Computed values

* Sc3Cd2InO8 [Cm], neutral Li interstitial, 28-atom cell: MS0 theoretical max. energy gap near E_F 2.063 eV, theoretical HOMO-LUMO gap 0.000 eV
* SrBi2Al2O7 [R32], Si_Bi, site fraction 1/8: DFT-LDA (remark: doubtful) theoretical max. energy gap near E_F 2.003 eV
* Pb4SeTe3 [Pm]: r2SCAN0 theoretical max. energy gap near E_F 1.185 eV, theoretical HOMO-LUMO gap 1.185 eV
* Al2B4PAs5 [Cm], neutral Al vacancy (next to 2 As and 2 P), 36-atom cell: HSE06 hybrid DFT theoretical max. energy gap near E_F 0.450 eV, theoretical HOMO-LUMO gap 0.000 eV
* Ga8P3As5 [R3m], P_Ga (q = 0) (site 5 of 8), cell size N_atoms = 48: HSE06 hybrid DFT theoretical max. energy gap near E_F 0.647 eV, theoretical HOMO-LUMO gap 0.647 eV
* β-ZnMoO4: HSE06 hybrid DFT theoretical max. energy gap near E_F 3.743 eV, theoretical HOMO-LUMO gap 3.743 eV; vs measured: band gap = 3.22 eV (wolframite)
* Cd6SeTe5 [P1], Br_Se, site fraction 1/4: HSE06 hybrid DFT theoretical max. energy gap near E_F 1.308 eV, theoretical HOMO-LUMO gap 0.000 eV
* Mg2Zn2STe3 [Pm], V_Te (q = 0) (site 2 of 3), cell size N_atoms = 32: DFT-LDA theoretical max. energy gap near E_F 1.688 eV, theoretical HOMO-LUMO gap 1.688 eV
* Ge2Bi2STe4 [R3m]: r2SCAN meta-GGA theoretical max. energy gap near E_F 0.729 eV, theoretical HOMO-LUMO gap 0.729 eV
* GaNbO4 [I-4]: HSE06 hybrid DFT theoretical max. energy gap near E_F 6.560 eV, theoretical HOMO-LUMO gap 6.560 eV
* K2PbZrSe4 [P2/m], Ag_K (site 1 of 2), site fraction 1/8: HSEsol theoretical max. energy gap near E_F 1.019 eV, theoretical HOMO-LUMO gap 1.019 eV
* PbCdOCl2 [P21/c], Cd_Pb (q = 0), cell size N_atoms = 40: r2SCAN meta-GGA theoretical max. energy gap near E_F 3.190 eV, theoretical HOMO-LUMO gap 3.190 eV
* Zn3Al2Te6 [R3]: DD-RSH-CAM theoretical max. energy gap near E_F 2.518 eV, theoretical HOMO-LUMO gap 2.518 eV
* RbBeCl3 [C2/m], Br_Cl (4-fold site), site fraction 1/18: HSE12 theoretical max. energy gap near E_F 6.958 eV, theoretical HOMO-LUMO gap 6.958 eV
* Ba5CrN5 [C2/m]: r2SCAN50 (remark: doubtful) theoretical max. energy gap near E_F 2.033 eV
* ZrSi2C3 [Pmm2]: r2SCAN0 theoretical max. energy gap near E_F 1.727 eV, theoretical HOMO-LUMO gap 1.727 eV